the RPA on the rivals' mixture (on r²SCAN's orbitals) run on NaLi3(NH2)4 [I-4] finished: E_RPA(compound) − E_RPA(competing phases) = -1 meV per atom
the RPA on the rivals' mixture (on r²SCAN's orbitals) run on Ca2RuH6 [Fm-3m] finished: E_RPA(compound) − E_RPA(competing phases) = -202 meV per atom